Within RPBE on rescaled r²SCAN geometries, cleavage along the (110) plane of cubic CoSi [P2$_1$3] (B20 structure, split where atomic planes are 0.39 Å apart, Si exposed on either face) (remark: not checked against measurements; may be of another magnetic state) is found to have an ideal work of separation to form two surfaces relaxed with (1×1) periodicity of 3.62 J/m2, an unrelaxed cleavage energy (total for both faces) of 3.82 J/m2 and a critical stress σ$_c$ for rigid cleavage, estimated at the r²SCAN peak-stress opening of 33.2 GPa.
Cleavage along the (111) plane of cubic AlN [F-43m] (stepped cut, 6.18 Å × 6.18 Å cell with a cell angle of 60°) was studied in r2SCAN (remark: not checked against measurements; may depend on the slab's thickness), where its work of cleavage into two relaxed surfaces with the energetically most favourable structure found at the r2SCAN level equals 6.04 J/m2.
Cleavage along the (100) plane of cubic PbSe [Fm-3m] (both surfaces Pb–Se terminated, initial interplanar distance 3.09 Å at the cleavage plane) was studied in PBEsol on rescaled r²SCAN geometries (remark: not checked against measurements), where its ideal work of separation to form two surfaces relaxed with (1×1) periodicity equals 0.529 J/m2, its unrelaxed cleavage energy (total for both faces) equals 0.617 J/m2 and its critical stress σ$_c$ for rigid cleavage, estimated at the r²SCAN peak-stress opening equals 5.03 GPa.
Within PBEsol on rescaled r²SCAN geometries, cleavage along a (111) plane doped with Hf at Ir sites in cubic Ir [Fm-3m] (Hf areal density 3.91 nm⁻², i.e. 1 per 4 in-plane primitive cells, uncharged cell, interlayer spacing 2.22 Å at the cut) (remark: not checked against measurements) is found to have a Griffith work of fracture after relaxation (both fracture surfaces together) of 5.23 J/m2.
Within RPBE on rescaled r²SCAN geometries, cleavage along the (0001) plane of hexagonal MoC [P-6m2] (WC-type, cleaved between atomic layers 1.41 Å apart to give Mo- and C-terminated surfaces) (remark: not checked against measurements) is found to have an ideal work of separation to form two surfaces relaxed with (1×1) periodicity of 8.25 J/m2, an unrelaxed cleavage energy (total for both faces) of 10.26 J/m2 and a critical stress σ$_c$ for rigid cleavage, estimated at the r²SCAN peak-stress opening of 80.2 GPa.
Within r²SCAN+rVV10, cleavage along the (001) plane of tetragonal SnO [P4/nmm] (litharge structure, cleaved between atomic planes 2.48 Å apart, Sn-terminated on both faces) (remark: not checked against measurements) is found to have an ideal work of separation to form two surfaces relaxed with (1×1) periodicity of 0.517 J/m2, an unrelaxed cleavage energy (total for both faces) of 0.521 J/m2, a theoretical cohesive strength for rigid-block separation of 2.13 GPa and a displacement jump at peak traction of 0.8 Å.
Cleavage along the (100) plane of cubic InAs [F-43m] (split across an interplanar gap of 1.53 Å, exposing indium on one face and arsenic on the opposite face) was studied in r2SCAN (remark: not checked against measurements; the clean faces are a reconstruction, which may need heat to form; may depend on the slab's thickness), where its ideal work of separation to form two surfaces relaxed with (1×1) periodicity equals 2.62 J/m2.
Within RPBE on rescaled r²SCAN geometries, cleavage on the (100) plane of CuPd [Pm-3m] (cut between atomic planes 1.49 Å apart, with Cu outermost on one side and Pd on the other) (remark: not checked against measurements) is found to have an ideal work of separation to form two surfaces relaxed with (1×1) periodicity of 2.76 J/m2, an unrelaxed cleavage energy (total for both faces) of 2.78 J/m2 and a critical stress σ$_c$ for rigid cleavage, estimated at the r²SCAN peak-stress opening of 18.4 GPa.
Within r²SCAN+rVV10 on r²SCAN geometries, cleavage along a (100) plane doped with Zn at Mo sites in cubic Mo [Im-3m] (Zn areal density 2.52 nm⁻², i.e. 1 per 4 in-plane primitive cells, uncharged cell, interlayer spacing 1.58 Å at the cut) (remark: not checked against measurements; r2SCAN probably overstates the clean faces' magnetism) is found to have a Griffith work of fracture after relaxation (both fracture surfaces together) of 6.69 J/m2.
Within PBEsol on rescaled r²SCAN geometries, cleavage along a (100) plane doped with P at Cu sites in cubic Cu [Fm-3m] (P areal density 3.92 nm⁻², i.e. 1 per 4 in-plane primitive cells, uncharged cell, interlayer spacing 1.79 Å at the cut) (remark: not checked against measurements) is found to have a Griffith work of fracture after relaxation (both fracture surfaces together) of 3.18 J/m2.
Within r²SCAN+rVV10 on r²SCAN geometries, cleavage on the (111) plane of PbS [Fm-3m] (with a stepped cut in a cell of 8.45 × 8.45 Å at 60°) (remark: not checked against measurements; may depend on the slab's thickness) is found to have a work of cleavage into two relaxed surfaces with the energetically most favourable structure found at the r2SCAN level of 1.097 J/m2.
Within r²SCAN+rVV10 on r²SCAN geometries, cleavage along the (311) plane of cubic Ru [Fm-3m] (cut across the 1.14 Å interlayer gap) (remark: not checked against measurements; r2SCAN probably overstates the clean faces' magnetism) is found to have an ideal work of separation to form two surfaces relaxed with (1×1) periodicity of 7.21 J/m2, an unrelaxed cleavage energy (total for both faces) of 7.58 J/m2 and a critical stress σ$_c$ for rigid cleavage, estimated at the r²SCAN peak-stress opening of 42.2 GPa.